Q: What does PET-MAD-S 1.6+D3(BJ) (machine-learned potential) give for HfSSe (P-3m1) ((0001) biaxial strain, ε = +1.5%)?
A: The total energy per atom referenced to zero strain is 4.802 meV/atom and the ⟨σ∥⟩ (tension positive) is 2.114 GPa.

Task: estimate the PBEsol result for MgO₂Zn (P3m1) (uniaxial ε_[0001] = +3%, ε⊥ = 0).
Answer: calculated band gap Eg 1.59 eV
As measured, Mg0.5Zn0.5O (alloy) has a band gap of 4.5 eV (film).

Q: What does PBE+U give for Fe5B3O9F (Cm)?
A: The lattice parameter a is 7.802 Å, the b lattice parameter is 15.57 Å, the cell length c is 3.208 Å and the cell angle beta (conventional cell) is 100.2 deg.

Q: What does PBE give for Ni₄Pt₂Si₃ (Amm2)?
A: The DOS within ~0.2 eV of EF is 0.243 states/eV per atom.